{"formula": "Ca2Ru3O8", "sg": "P1", "xc": "TM", "largest spin moment on one atom [μB]": 1.479}